DFT results

Within MS-PBEl, Si substituting for Ge in Ti3Ir2Ge3 [P-62m] (1 in 9) is found to have a density of states within about 0.4 eV of the Fermi energy of 0.574 states/eV per atom.

C14 Laves phase Ni2U was studied in r2SCAN meta-GGA, where its density of states within about 0.4 eV of the Fermi energy equals 1.355 states/eV per atom, its spin polarization around the Fermi energy equals 25.75 % and its largest local spin magnetic moment μ_spin equals 1.264 μ_B.